- gaseous Cu(NH2)2Cl: ωB97X-D3(BJ) (remark: spin-contaminated) magnitude of the dipole moment 3.11 D
- tetragonal (P42/nmc) ZrO<sub>2</sub>:Y,F with Y at a cation-site fraction of 12.5% and F at an anion-site fraction of 6.25%, stress-free, one quasi-random Zr28Y4O60F4 cell: HSE (remark: not checked against measurements; the tetragonal cell is distorted, and is tetragonal only on average) mean optical dielectric constant 4.48
- hydrogenated amorphous silicon, with 10% H (modelled as H12Si108), one HF molecule, at one cell's bottleneck, in a ring of 10 Si atoms, centred 2.08 Å from the nearest atom of the undisturbed glass, closest contact H to Si 2.29 Å: r2SCAN+rVV10 (remark: not checked against measurements; a learned potential made the glass; for the intact gas, which may also react with the glass) bottleneck energy of the easiest permeation path through the glass, relative to the permeant in vacuum 3.30 eV, migration barrier from the lowest-energy site to the highest saddle point on the most favorable path through the glass 3.67 eV, ZPE correction to the permeation barrier 0.05 eV
- non-crystalline In–Ga–Zn oxide with [In]:[Ga]:[Zn] = 2:1:2, O atom (neighbours Zn at 2.00 Å (which has 4 O), Zn at 2.02 Å (4 O), In at 2.18 Å (5 O), In at 2.25 Å (6 O); 2.7 Å from the defect) at an O vacancy (charge 0; the missing O was bonded to 2 Ga and 1 Zn; nearest metals Ga at 1.4 Å, Ga at 1.7 Å, Zn at 2.0 Å, Zn at 3.0 Å and In at 3.2 Å): LAK ΔSCF on r2SCAN geometries (remark: not checked against measurements; a learned potential made the glass) ΔBE(O 1s) relative to the O mean in the defect-free film 0.11 eV
- fluorinated bixbyite Y2O3(111), with 3.1 bridging F per nm², surface F atom (bonded to 3 Y; 0.2 Å below the surface's top heavy atom; one of 3 alike): r2SCAN on r2SCAN+rVV10 geometries Bader atomic charge q(F) in the electronic ground state -0.85 e, Bader charge of F with the core hole (hole charge included) -0.03 e
- electron attachment to an isolated InCl<sub>2</sub>(NiPr<sub>2</sub>) molecule with dissociation into neutral InCl<sub>2</sub> and the NiPr<sub>2</sub>⁻ anion: ωB97M-V//ωB97X-D3(BJ) (remark: not checked against measurements) reaction threshold energy from thermochemistry at 0 K 1.72 eV
- slab model of the orthorhombic Pca21 Hf<sub>0.5</sub>Zr<sub>0.5</sub>O<sub>2</sub> (010) surface (free-standing, 6 cation layers), polar axis c, Hf and Zr in alternate planes, with 4 H2O taken up on each face per 27 Å² cell: r2SCAN+rVV10 (remark: not checked against measurements) surface stress σ<sub>s</sub> parallel to the 5.06 Å side of the cell (+ tensile, − compressive) -2.41 N/m, tension-positive surface stress at right angles to the cell's 5.06 Å side -1.82 N/m, magnitude of the surface shear stress along the 5.06 Å cell edge 0.12 N/m
- gas-phase dissociative electron attachment e⁻ + InMe2(tBu) → InMe(tBu) + CH3⁻: B2GP-PLYP-D3(BJ)//ωB97X-D3(BJ) (remark: not checked against measurements) reaction threshold energy from thermochemistry at 0 K 2.60 eV
- aqueous cleavage of the Si-H bond of Si(SiH3)(NH2)(OH)-H (a cluster model of silicon with nitrogen) by HF2⁻, 3 further explicit waters, etchant at 1 mol/L, associative path: PBE0-D3(BJ)/SMD//B3LYP-D4 (remark: this method missed its lab check) Gibbs energy ΔG of the post-reactive complex relative to the reactants at infinite separation (25 °C) -88.4 kJ/mol
- beta-gallium oxide, H interstitial (H<sub>i</sub>), charge +1, atom: O with 1 H at 1.07 Å, 3 Ga at 1.93 to 2.12 Å and 1 O at 2.46 Å, 1.1 Å from the defect: PBEsol ΔSCF on r2SCAN geometries (remark: such values missed their lab check; r2SCAN's shift here is over 25% off that measured for like bonds) O 1s core-level shift relative to the same site in the perfect crystal 1.88 eV, O 1s binding energy minus its site-averaged value in the defect-free lattice 1.99 eV
- clean NiAl(110) slab, surface Al atom (bonded to 6 Ni and 4 Al, and to I of the adsorbate; 0.1 Å below the adsorbate-free surface's top heavy atom) beside reacted HI (split into I (on Al and Ni) and H (on Ni)), coverage 1.08 per nm²: r2SCAN on r2SCAN+rVV10 geometries (remark: other products may be lower) Bader atomic charge q(Al) in the electronic ground state 1.77 e, Bader charge of Al with the core hole (hole charge included) 0.19 e
- the gas-phase dissociative electron attachment e⁻ + InCpCl2 → InCpCl⁻ (rearranged) + Cl: ωB97M-V//ωB97X-D3(BJ) (remark: not checked against measurements) reaction threshold energy from thermochemistry at 0 K 0.61 eV
- self-trapped holes (a peroxide at charge +2) in amorphous InGaZnO4 (cooled at 3 K/ps), on atoms within a few Å of an O site at the top of the valence band, originally bonded to Ga at 1.80 Å, Zn at 1.91 Å, Zn at 1.98 Å: r²SCAN (remark: a learned potential made the glass; not checked against measurements, and a related check on crystals missed; a single hole may be bound too weakly; one site in one model; the holes would rather be in the valence band) correlation energy U 0.16 eV
- gas-phase dissociative electron attachment e⁻ + SiF2(NEt2) → SiF2 + NEt2⁻: ωB97M-V//ωB97X-D3(BJ) (remark: not checked against measurements) reaction threshold energy from thermochemistry at 0 K 1.16 eV
- decomposition of surface-bound N<sub>2</sub>O to surface-bound N<sub>2</sub> and oxygen adatom on Ni(111): rev-vdW-DF2 (remark: not checked against measurements) reaction energy with each species adsorbed separately -2.68 eV
- gas-phase dissociative ionization e⁻ + SnH3(NEt2) → SnH3⁺ + NEt2 + 2 e⁻: PBE0-D3(BJ)//ωB97X-D3(BJ) (remark: not checked against measurements) reaction threshold energy from thermochemistry at 0 K 10.00 eV